formula  space group  system  functional  surface formation energy [J/m2]
ClLaSe(100) slab  Pnma  15.0 Å film  DFT (PBEsol)  0.71